DFT results

[r²SCAN] Ru₆TiSc₅ (Immm): permittivity at 633 nm (ε1) = 8.1, permittivity at 633 nm (ε2) = 13
[r²SCAN] PtIrCa₆ (P3̄1c): permittivity at 633 nm (ε1) = -5.7, permittivity at 633 nm (ε2) = 8.2
[r²SCAN] BiAu₈Ag₂ (C2/m): permittivity at 633 nm (ε1) = -14, permittivity at 633 nm (ε2) = 12
[r²SCAN] orthorhombic nickel germanide (Pnma): permittivity at 633 nm (ε1) = 1.2, permittivity at 633 nm (ε2) = 24
[r²SCAN] Hg₃Er (P6₃/mmc): permittivity at 633 nm (ε1) = -16, permittivity at 633 nm (ε2) = 14
[r2SCAN+rVV10] CuCa (P6₃/mmc): permittivity at 633 nm (ε1) = -10, permittivity at 633 nm (ε2) = 5.9
[r²SCAN] In₃PdRh₂ (P3̄m1): permittivity at 633 nm (ε1) = -1.7, permittivity at 633 nm (ε2) = 11
[r²SCAN] Ga₃La (C2/m): permittivity at 633 nm (ε1) = 4.1, permittivity at 633 nm (ε2) = 27